First-principles data

Formula	Space group	Method	Static ε$_{r}$
monoclinic LiIrS$_{2}$O$_{8}$	C2/m	PBEsol	10